formula & space group & functional & remark & alloy formation enthalpy from the Pmma parent compounds CdZnPbO$_4$ and CdZnGeO$_4$ [meV atom⁻¹] \\
\hline
orthorhombic PbZn$_2$Cd$_2$GeO$_8$ & Pmm2, no. 25 & PBE & doubtful: the cell and its end members may not have kept one structure & 17.33 \\